DFT results

β-Si3N4 [No. 176], vacancy on the Si sublattice, net charge -3, electron spin 1/2, roughly Cs local symmetry
functional: HSE06 hybrid DFT
sum of N atomic spin populations: 0.97 electrons
sum of Si atomic spin populations: 0.03 electrons

Si2N2O [Cmc21], vacancy of Si, charge -3, spin 1/2, about C1 symmetry
functional: HSE06 hybrid DFT
sum of N atomic spin populations: 0.96 electrons
sum of O atomic spin populations: 0.01 electrons
sum of Si atomic spin populations: 0.03 electrons